We ran r2SCAN meta-GGA on Ni15IrGe4 (P4/mmm) and found that its magnetic moment per atom is 0.2 Bohr magnetons per atom.
When TlHg2TcCl8 (P-1) is calculated with r2SCAN+rVV10, the magnetic moment per atom is 0.0 Bohr magnetons per atom.
We ran r2SCAN+U+rVV10 on RbMnBr₃ (rubidium manganese bromide) (P6₃/mmc, no. 194) and found that its magnetic moment per atom is 0.0 Bohr magnetons per atom.
In experiments on Rh2FeGe (phase not stated), the saturation moment per atom is 0.547 μB (77 K, in 3 kOe). When Rh₂FeGe (I4/mmm, no. 139) is calculated with r2SCAN meta-GGA, the magnetic moment per atom is 1.0 Bohr magnetons per atom.
When Ag₂HgRhF₈ (P2/m, no. 10) is calculated with r2SCAN meta-GGA, the magnetic moment per atom is 0.1 Bohr magnetons per atom.
When Sc₃CP (Cmcm, no. 63) is calculated with r2SCAN meta-GGA, the magnetic moment per atom is 0.0 Bohr magnetons per atom.
We ran r2SCAN+U on BaMnF₅ (P2₁2₁2₁, no. 19) and found that its magnetic moment per atom is 0.6 Bohr magnetons per atom.
When RhPd₃Pt₈ (P1, no. 1) is calculated with r2SCAN meta-GGA, the magnetic moment per atom is 0.4 Bohr magnetons per atom.